Computed values

Al3InSb4 (Pmc21), hydrogen interstitial / r2SCAN, against HSE06's band edges / defect donor level below the conduction band edge 0.93 eV / acceptor level position above E_v 0.35 eV / depth ΔE of the deepest defect level from the closer of E_c and E_v 0.35 eV / formation energy of interstitial H⁺ with the Fermi level at the valence band maximum 1.51 eV
Cu2SiSe3 (Cc), interstitial H / r2SCAN, against HSE06's band edges / defect donor level below the conduction band edge 0.96 eV / acceptor level position above E_v 0.44 eV / depth ΔE of the deepest defect level from the closer of E_c and E_v 0.44 eV / formation energy of interstitial H⁺ with the Fermi level at the valence band maximum 1.25 eV
AlMgNd3S7 (P63), substitutional phosphorus impurity at the sulfur site / r2SCAN, against HSE06's band edges (remark: 4f levels left out) / defect donor level below the conduction band edge 2.28 eV / depth of the impurity acceptor level above the top of the valence band 1.18 eV / depth ΔE of the deepest defect level from the closer of E_c and E_v 1.18 eV
TaCu3SeS3 (R3m), substitutional nickel impurity at the copper site / r2SCAN, against HSE06's band edges / defect donor level below the conduction band edge 2.30 eV / depth of the impurity acceptor level above the top of the valence band 1.61 eV / depth ΔE of the deepest defect level from the closer of E_c and E_v 1.15 eV